Computed values

Formula & Symmetry & Method & Theoretical energy band gap [eV] \\
\hline
MoAl & P4/nmm & DFT (LDA) & 0.00 \\